Calculated properties

When Sc3HfZr2Ni6 (space group C2/m) is calculated with HSE06 (remark: doubtful: the cell and its end members may not have kept one structure), the excess enthalpy over a mechanical mixture of P4/mmm ScZrNi2 and P4/mmm ScHfNi2 is -9.750 meV/atom.